How well do first-principles methods describe monoclinic Na2CO3?

### Cohesive energy
| source | value | notes |
|---|---|---|
| r2SCAN+rVV10 | 5 eV/atom | calculated |
| PBE | 4.96 eV/atom | calculated |
| r2SCAN | 4.92 eV/atom | calculated |
| expt. | 2809.5 kJ/mol, or 4.8531 eV per atom | enthalpy of atomisation at 298.15 K |

### Formation energy
| source | value | notes |
|---|---|---|
| PBE | -1.76 eV/atom | calculated |
| r2SCAN | -1.875 eV/atom | calculated |
| MACE-MPA-0 (machine-learned potential) | -1.889 eV/atom | calculated |
| PBE0 | -1.794 eV/atom | calculated |
| PBE+D4 | -1.764 eV/atom | calculated |
| HSE06+D3 | -1.868 eV/atom | calculated |
| MACE-MPA-0+D3(BJ) (machine-learned potential) | -1.948 eV/atom | calculated |
| PBE+D3 | -1.856 eV/atom | calculated |
| r2SCAN+rVV10 | -1.909 eV/atom | calculated |
| PBEsol | -1.794 eV/atom | calculated |
| SevenNet-l3i5+D3(BJ) (machine-learned potential) | -1.816 eV/atom | calculated |
| HSE06 | -1.786 eV/atom | calculated |
| expt. | -1130.7 kJ/mol, or -1.9531 eV/atom | formation enthalpy, 298.15 K |
| expt. | -1131 kJ/mol, or -1.954 eV/atom | formation enthalpy, 298 K |
| expt. | -1131.7 kJ/mol, or -1.9549 eV/atom | formation enthalpy, 298 K |
| expt. | -270.3 kcal/mol, or -1.9536 eV/atom | formation enthalpy, β, 298 K |

### Density
| source | value | notes |
|---|---|---|
| PBE | 2.45 g/cm³ | calculated |
| HSE06+D3 | 2.69 g/cm³ | calculated |
| PBE0 | 2.54 g/cm³ | calculated |
| HSE06 | 2.54 g/cm³ | calculated |
| r2SCAN | 2.61 g/cm³ | calculated |
| PBEsol | 2.564 g/cm³ | calculated |
| r2SCAN+rVV10 | 2.66 g/cm³ | calculated |
| expt. | 2.532 g/cm³ | monoclinic |